formula & space group & theory & result \\
\hline
uranyl hydroxide (UO$_{2}$(OH)$_{2}$) & Cmce & r2SCAN+rVV10 & square root of the a-axis mean-square displacement of U at 298 K 0.068 Å; rms displacement of U along the b axis at 298 K 0.080 Å; U c-axis RMS displacement at 298 K 0.075 Å; square root of the a-axis mean-square displacement of O at 298 K 0.104 Å; rms displacement of O along the b axis at 298 K 0.096 Å; O c-axis RMS displacement at 298 K 0.111 Å \\
Ba4NdMn3O12 & R-3m & r2SCAN+U & O c-axis RMS displacement at 298 K 0.122 Å; u$_{rms}$,⊥c(O, 298 K) 0.110 Å \\
Al$_{2}$AuCuO$_{4}$ & P-6m2 & DFT-r2SCAN & O c-axis RMS displacement at 298 K 0.061 Å; u$_{rms}$,⊥c(O, 298 K) 0.065 Å \\
CuSe$_{7}$SiY$_{3}$ & P6$_{3}$ & DFT-r2SCAN & Y c-axis RMS displacement at 298 K 0.106 Å; u$_{rms}$,⊥c(Y, 298 K) 0.094 Å; Cu c-axis RMS displacement at 298 K 0.162 Å; u$_{rms}$,⊥c(Cu, 298 K) 0.098 Å; Si c-axis RMS displacement at 298 K 0.079 Å; u$_{rms}$,⊥c(Si, 298 K) 0.090 Å \\